Calculated properties

Task: estimate the rev-vdW-DF2 result for TiCl2 adsorbed on Si/Ti-terminated C54-TiSi2(131) (axes a < b < c).
Answer: shortest adsorbate-to-substrate Ti–Si bond distance 2.52 Å, shortest adsorbate-surface Ti-Ti bond length 2.95 Å, shortest adsorbate-to-substrate Cl–Ti bond distance 2.44 Å and Ti–Cl bond distance in the adsorbate 2.36 Å